The reaction [C4H9S]* + Hf(NMe2)4 → NMe2* + [C4H9S]Hf(NMe2)3 (Hf(NMe2)4 = tetrakis(dimethylamido)hafnium) at a full inhibitor layer of butanethiol (bound by BuSH + OH* → C4H9S* + H2O; 3.0 per nm²) on hydroxylated m-ZrO₂(1̄11) surface (4.5 bridging OH/nm²) (1.33 nm² cell, gas at 10 Pa) was studied in transition-state theory on r2SCAN+rVV10 (remark: not checked against measurements; no saddle was found; the products lie above the transition state; with estimated vibrations), where its log10 of the reaction probability per surface collision at 250 °C equals -7.1.
Within r2SCAN ΔSCF, B on Al's site next to O on N's site in wurtzite AlN (space group P63mc) (charge -1, atom: B with 3 N at 1.66 to 1.69 Å and 2 Al at 2.19 to 2.20 Å, part of the defect) (remark: such values missed their lab check, which had only other elements) is found to have a B 1s binding energy minus that of boron substituting for aluminum in charge state 0 of -3.17 eV, an initial-state B 1s binding-energy shift with respect to the B_Al defect with charge 0 of -2.74 eV and a core-hole screening contribution to the B 1s binding-energy shift with respect to substitutional B_Al with charge 0 of -0.43 eV.
Within r2SCAN on HSE06 geometries, the vacancy–titanium complex (V_O–Ti_Hf) in m-hafnia (charge +1, spin 1/2, on the O site with 3 Hf at a mean 2.08 Å, about C1 symmetry, nucleus: Ti with 6 O at 1.96 to 2.28 Å, part of the defect and with the most spin) (remark: transition-metal guests' couplings missed their lab check; the orbital term is left out, and may be large; in a test radical the isotropic part was over 25% off the all-electron value) is found to have an A_dip(⁴⁷Ti) (A∥ = A_iso + 2A_dip) of 13.8 MHz.
A vacancy of O in α-quartz SiO2 (space group P3221) (charge -1, spin 1/2, about C1 symmetry, nucleus: O with 2 Si at 1.60 to 1.61 Å, 3.79 Å from the atom with the most spin) was studied in HSE06 hybrid DFT (remark: a lower, rearranged state exists), where its ¹⁷O HFC principal value A_ii (lowest in magnitude) equals -8.01 MHz, its ¹⁷O HFC principal value A_ii (second largest in magnitude) equals -8.08 MHz, its principal component of A(¹⁷O) with the largest absolute value equals -10.3 MHz and its A_iso^core(¹⁷O) equals 0.32 MHz.
Within ωB97M-V//r2SCAN+rVV10, the reaction La(hfac)* + 2 F* → La vacancy + LaF2(hfac)(g) at a top La atom (originally bonded to 9 F) on LaF₃(0001) surface (1.33 nm² cell) (remark: not checked against measurements) is found to have an etch product desorption energy of 6.32 eV.
Within ωB97M-V without VV10//ωB97X-D3(BJ), gaseous SiEt4 (name: tetraethylsilane) is found to have a dipole moment μ of 0.00 D.
Cleavage on the (311) plane of CoSi2 (space group Fm-3m) (fluorite-type structure, cut between atomic planes 0.40 Å apart, with Co outermost on one side and Si on the other) was studied in r2SCAN meta-GGA (remark: may be of another magnetic state; r2SCAN probably overstates the clean faces' magnetism), where its rigid-body separation energy E_sep at a crack opening of 1.05 Å equals 2.664 J/m^2, its rigid-body separation energy E_sep at a crack opening of 1.4 Å equals 3.390 J/m^2, its rigid-body separation energy E_sep at a crack opening of 1.9 Å equals 4.056 J/m^2, its rigid-body separation energy E_sep at a crack opening of 2.6 Å equals 4.503 J/m^2, its rigid-body separation energy E_sep at a crack opening of 3.6 Å equals 4.746 J/m^2 and its energy per unit area to pull the two halves far apart without relaxation equals 4.848 J/m^2.
Within r2SCAN+rVV10//rev-vdW-DF2, TiCl₄ adsorbed on the Ti-precovered Si-terminated C54-TiSi₂(111) surface (17.6 Ti/nm²) (1.36 nm² cell) (remark: the same calculation in rev-vdW-DF2 missed its lab check on clean surfaces; it may split as it lands) is found to have an adsorption energy (negative values indicate binding) of -6.17 eV and a change in E_ads with respect to the pristine surface (positive = less strongly bound) of -5.41 eV.
Within DD-PBE0 on HSE06 geometries, the hydrogen–vacancy complex (Hᵢ–V_Ga) in wurtzite gallium(III) nitride (space group P6₃mc) (charge -1, spin 1/2, about C1 symmetry, nucleus: N with 4 Ga at 1.95 to 1.96 Å, 2.98 Å from the atom with the most spin, the higher in isotropic coupling's size of 2 such) is found to have an isotropic ¹⁴N hfcc of 4.40 MHz, a ¹⁴N anisotropic hyperfine constant b (A∥ = a + 2b) of 2.33 MHz, a ¹⁴N nuclear quadrupole coupling constant of 0.09 MHz and an atomic spin population (Voronoi partitioning) of 0.041 electrons.
oxygen vacancy (V_O) close to the interface between amorphous Al₂O₃ and amorphous In₃GaZn₂O₈ (2.4 Å into the amorphous In3GaZn2O8 from interface 2, total charge +1, reaction: H in the O vacancy → the vacancy + H on a nearby anion) was studied in HISS + transition-state theory with a kT/h prefactor (remark: one path at one site in one model; may include a change elsewhere in the stack; not checked against measurements), where its common logarithm of the forward rate coefficient in s⁻¹, with zero-point correction, at 125 °C equals -2.1, its common logarithm of the forward rate coefficient in s⁻¹, with zero-point correction, at 400 °C equals 4.3, its log10 k_r (s⁻¹, ZPE-corrected, T = 125 °C) equals -0.2 and its log10 k_r (s⁻¹, ZPE-corrected, T = 400 °C) equals 5.4.
Within RPBE, regular In–O bond near the interface between amorphous InGaZnO₄ and amorphous Al₂O₃ on top of it (2.0 Å into the amorphous InGaZnO4 from interface 1, total charge 0, reaction: among the atoms of In-O + HF, a step that breaks In-O, In-O, In-O, In-O, Zn-O, O-Al and O-H and forms In-O, In-O, In-F, In-O, O-Al, O-Al and O-H) (remark: one path at one site in one model; not checked against measurements) is found to have an initial-state energy relative to the isolated neutral site and gas-phase HF of -0.12 eV and an energy of the reaction-path end point relative to the neutral site and HF at infinite separation of -0.41 eV.
the Langmuir–Hinshelwood step cyclo[C(CH₂CH₃)(O)CCHCHCHCH](a) + O(a) → cyclo[C(CH₂CH₃)(O)CCCHCHCH](a) + OH(a) over Mo(321) was studied in r2SCAN+rVV10//rev-vdW-DF2 (remark: not checked against measurements), where its ΔE_rxn (species adsorbed separately) equals 0.04 eV.